First-principles data

* low-cristobalite SiO2(101) carrying 4.9 single (Q³) SiOH groups per 100 Å², reaction O-H* + TiCp(OMe)3 → O-Ti(C5H5)(OMe)2* + MeOH (first ligand exchange), 1.63 nm² cell: rev-vdW-DF2//r2SCAN+rVV10 (remark: not checked against measurements) adsorption energy before reaction (negative if bound) -1.22 eV, reaction energy (from the separated reactants to the separated products) -0.70 eV, reaction energy (from the separated reactants to the separated products, at the best site found) -0.96 eV, reaction energy (from the separated reactants to the adsorbed products, before desorption) -1.33 eV, desorption energy of the gaseous product 0.63 eV
* non-crystalline In–Ga–Zn oxide with [In]:[Ga]:[Zn] = 2:1:2, Ga atom (bonded to 4 O; 3.43 Å from the defect) at an O vacancy with one H 2.2 Å away (charge -1; as H on metal; the missing O was bonded to 2 In and 1 Zn; the metals nearest to the vacant site are Zn at 1.7 Å, In at 2.0 Å, In at 2.4 Å, Zn at 2.9 Å and Ga at 3.5 Å): r2SCAN (remark: such values missed their lab check; a learned potential made the glass; metals trap two of the electrons, and in HSE06 such forms are almost never as stable as charge +1) quadrupole coupling C_Q of ⁷¹Ga 14.9 MHz, field-gradient asymmetry η 0.80